Pb_Pt in Al3NiPtRu (P4mm, tetragonal) (1-in-4 replacement) was studied in DFT-r2SCAN, where its substitution energy equals 4.78 eV.